First-principles data

InGaZnO<sub>4</sub> (amorphous), Ga atom (bonded to 4 O; 3.54 Å from the defect) at interstitial H (charge -1; as a hydroxyl; nearest metals Ga at 2.4 Å, Zn at 2.6 Å, In at 2.8 Å, Ga at 3.1 Å and Zn at 3.3 Å) by LAK on r²SCAN geometries (remark: such values missed their lab check; a learned potential made the glass; metals trap two of the electrons, and in HSE06 such forms are almost never as stable as charge +1; includes a lasting rearrangement of the glass) => quadrupole coupling C_Q of ⁷¹Ga 25.1 MHz
amorphous In-Ga-Zn oxide (In:Ga:Zn = 1:2:1), Ga atom (bonded to 4 O; 3.64 Å from the defect) at interstitial H (charge +1; as a hydroxyl; nearest metals In at 2.7 Å, Ga at 2.9 Å, In at 2.9 Å, Ga at 3.2 Å and Ga at 3.3 Å) by DFT (r2SCAN) (remark: such values missed their lab check; a learned potential made the glass; includes a lasting rearrangement of the glass) => quadrupole coupling C_Q of ⁷¹Ga -20.5 MHz, field-gradient asymmetry η 0.45
amorphous mixed oxide of indium, gallium and zinc in the atomic proportions 4:2:3, Ga atom (neighbours O at 1.89, 1.91, 1.93, 1.98 and 2.08 Å; nearest metal Zn at 2.85 Å; 3.33 Å from the defect) at interstitial H (charge +1; as a hydroxyl; nearest metals Ga at 2.4 Å, Zn at 2.5 Å, In at 2.5 Å, Zn at 2.7 Å and In at 2.7 Å) by LAK on r²SCAN geometries (remark: such values missed their lab check; a learned potential made the glass) => quadrupole coupling C_Q of ⁷¹Ga -15.2 MHz, field-gradient asymmetry η 0.61
a-GaZnO (Ga:Zn = 5:1), Ga atom (with a share of the trapped electrons; neighbours O at 1.92, 1.97 and 1.98 Å; nearest metal Ga at 2.54 Å; 2.86 Å from the defect) at interstitial H (charge -1; as a hydroxyl; nearest metals Zn at 2.4 Å, Ga at 2.4 Å, Ga at 2.9 Å, Ga at 3.1 Å and Ga at 3.6 Å) by LAK on r²SCAN geometries (remark: such values missed their lab check; a learned potential made the glass; metals trap two of the electrons, and in HSE06 such forms are almost never as stable as charge +1; includes a lasting rearrangement of the glass) => quadrupole coupling C_Q of ⁷¹Ga -28.6 MHz, field-gradient asymmetry η 0.67
a-GaZnO (Ga:Zn = 2:1), Ga atom (bonded to 4 O; 3.44 Å from the defect) at an O vacancy (charge 0; the missing O was bonded to 2 Ga and 2 Zn; nearest metals Ga at 1.4 Å, Ga at 1.6 Å, Zn at 2.1 Å, Zn at 2.6 Å and Ga at 3.4 Å) by HSE06 on r²SCAN geometries (remark: such values missed their lab check; a learned potential made the glass; the sign means little, as η is near 1) => quadrupole coupling C_Q of ⁷¹Ga -9.0 MHz
a-InGaO (In:Ga = 1:1), Ga atom (bonded to 4 O; 3.44 Å from the defect) at interstitial H (charge +1; as a hydroxyl; nearest metals In at 2.7 Å, In at 2.7 Å, Ga at 2.8 Å, In at 2.8 Å and In at 2.9 Å) by DFT (r2SCAN) (remark: such values missed their lab check; a learned potential made the glass; includes a lasting rearrangement of the glass) => quadrupole coupling C_Q of ⁷¹Ga -19.7 MHz, field-gradient asymmetry η 0.29
a-InGaO (In:Ga = 1:5), Ga atom (neighbours O at 1.89, 1.92, 2.01 and 2.08 Å; H at 1.53 Å; nearest metal Ga at 2.77 Å; 1.53 Å from the defect) at an O vacancy holding two H (charge 0; as two H on metals; the missing O was bonded to 3 Ga; nearest metals Ga at 2.0 Å, Ga at 2.0 Å, Ga at 2.5 Å, Ga at 3.2 Å and Ga at 3.6 Å) by DFT (r2SCAN) (remark: such values missed their lab check; a learned potential made the glass) => quadrupole coupling C_Q of ⁷¹Ga -34.2 MHz, field-gradient asymmetry η 0.22
amorphous mixed oxide of indium, gallium and zinc in the atomic proportions 1:4:1, Ga atom (bonded to 4 O; 2.77 Å from the defect) at an O vacancy holding one H (charge -1; as H on metal; the missing O was bonded to 1 In and 2 Ga; nearest metals Ga at 1.5 Å, In at 1.6 Å, Ga at 2.3 Å, Ga at 3.3 Å and Zn at 3.6 Å) by DFT (r2SCAN) (remark: such values missed their lab check; a learned potential made the glass; metals trap two of the electrons, and in HSE06 such forms are almost never as stable as charge +1) => quadrupole coupling C_Q of ⁷¹Ga 16.1 MHz, field-gradient asymmetry η 0.66